PBE run on AgPt3B (P3m1) finished: mass per unit volume = 16.27 g/cm3, energy above the convex hull of competing phases = 52 meV per atom, cohesive energy = 5.20 eV per atom, DOS at EF = 0.55 per eV per atom
PBEsol run on OsRe4TiN2 (P3m1) finished: mass per unit volume = 17.58 g/cm3, DOS at EF = 0.48 per eV per atom
r²SCAN+rVV10 run on CsIr3Ge5 (P6/mmm) finished: mass per unit volume = 8.49 g/cm3, energy above the convex hull of competing phases = 330 meV per atom, cohesive energy = 4.89 eV per atom, DOS at EF = 0.42 per eV per atom
r2SCAN run on holmium phosphate (HoPO4) (I4_1/amd) finished: mass per unit volume = 6.11 g/cm3, energy above the convex hull of competing phases = -192 meV per atom